Crystal & System & Functional & Remark & Result \\
\hline
O$_2$-adsorbed fluorinated α-Al$_2$O$_3$(0001) slab with 5.1 terminal and 5.1 bridging F per nm² & 0.73 intact molecules per nm² & r²SCAN+rVV10 & - & shortest nonbonded O···Al distance between adsorbate O and surface Al 3.04 Å; largest change in oxygen-oxygen bond length on adsorption -0.002 Å \\
Al(111) with adsorbed Mo(CO)6 and no other surface species or termination layer & intact molecule, surface coverage 0.91 nm^-2 & r²SCAN+rVV10 & at best metastable, as a reacted form is lower in r2SCAN+rVV10 & shortest nonbonded O···Al distance between adsorbate O and surface Al 3.38 Å \\